{"compound": "monoclinic MnGe3SSe3", "space_group": "Pm", "method": "rev-vdW-DF2", "⟨dNN⟩ (Mn site, 3-fold coordination) [Å]": 2.713}